rutile-type F$_{2}$Mn by r²SCAN+U (remark: without scattering by spins) -> r2SCAN+U Boltzmann-transport lattice thermal conductivity κ$_{l}$ along the highest-κ direction at 300 K 9.17 W/mK, average κ$_{L}$ at 300 K without isotope scattering (r2SCAN+U, phonon BTE) 7.27 W/mK, r2SCAN+U phonon thermal conductivity in the a direction at 300 K from Boltzmann transport theory 6.32 W/mK, b-axis κ$_{L}$ at 300 K from the phonon BTE with r2SCAN+U 6.32 W/mK, c-axis lattice thermal conductivity at 300 K from the Boltzmann transport equation with r2SCAN+U 9.17 W/mK [experiment: thermal conductivity 7.7 W/(m K) (single crystal, along a, 300 K)]